With r2SCAN+rVV10, we obtain for MoReTe₄ (P-6m2) (at a pressure of 2 GPa) a volume of 24.8 Å³ per atom.
Calculations on Be₂Zn₅S₇ (R3m) ((0001) plane strained biaxially by +1%) with PBEsol+D4 yield a theoretical band gap of 2.58 eV.
With HSE06, we obtain for Cs₂UO₂Cl₄ (C2/m) a theoretical smallest direct gap of 4.208 eV.
With PBEsol, we obtain for BeCd₅S₆ (P3m1) a hole mass (harmonic mean over directions) of 0.399 m_e.
With r2SCAN, we obtain for Hf2ReRh (P4/mmm) a bulk modulus of 208 GPa.
With PBEsol, we obtain for RuCoNi₂ (Imm2) (-1.5% axial strain in the [001] direction) a lattice constant a of 2.532 Å, a lattice constant b of 8.187 Å, a lattice constant c of 4.315 Å, a density of 10.30 g/cm³, a mean distance to the nearest neighbour of 2.489 Å and a shortest distance from Co to its first shell of neighbours of 2.484 Å.
Calculations on CaZnOTe (P63mc) (on the lattice of SrZnOTe) with evGW0@PBEsol yield a theoretical smallest direct gap of 2.778 eV.
Calculations on SiS₂ (I4/mcm) with PBEsol+D3(BJ) (remark: doubtful: it relaxed to a cell whose proportions differ from the given one's by over 8%) yield a mean electron effective mass of 0.61 electron masses.
Calculations on Ru2Hf2C3 (C2/m) (+0.75% uniaxial strain along [001]) with PBEsol+DMFT yield a largest lasting moment of a d shell in the paramagnet of 0.107 μB, a largest instantaneous moment of a d shell of 1.554 μB and a mass enhancement of the quasiparticles of 1.085.
Calculations on Au₃Ag₄ (I4/mmm) with MS-B86bl yield a density of states within about 0.2 eV of the Fermi level of 0.267 states/eV per atom.
With r2SCAN, we obtain for Nb₅Co₂ (I4/mmm) a density of 8.754 g/cm³, a mean distance to the nearest neighbour of 2.660 Å, a lattice constant a of 3.218 Å, a lattice constant c of 21.34 Å and a mean distance from the Co site to its 14 nearest neighbours of 2.818 Å.
With PBEsol, we obtain for ordered Mg₀.₅Zn₀.₅LaIn (Immm) a lowest optical phonon at the zone centre (negative if imaginary) of 46.35 cm⁻¹.
Calculations on moganite (SiO₂) (C2/c) (-3% axial strain in the [100] direction) with SevenNet-0 (machine-learned potential) yield an energy relative to the unstrained cell of 2.600 meV/atom and a uniaxial stress, positive in tension of -2.135 GPa.
With PBEsol, we obtain for YCoGa₅ (P4/mmm) ((001) plane strained biaxially by +1.5%) a density of states within about 0.2 eV of the Fermi level of 0.282 states/eV per atom, an energy relative to the unstrained cell of 4.134 meV/atom and a mean in-plane stress, positive in tension of 2.815 GPa.
Calculations on Fe2Ru9Au (P4/mmm) with PET-OMat-S (machine-learned potential) yield a shear modulus (Hill average) of 149.0 GPa, a Young's modulus (Hill average) of 371.6 GPa, an elastic constant C11 of 387.2 GPa, an elastic constant C12 of 178.8 GPa, an elastic constant C13 of 172.6 GPa and an elastic constant C33 of 381.6 GPa.
With r2SCAN, we obtain for Ba₉Ge₄O (I4/m) a volume of 36.3 Å³ per atom.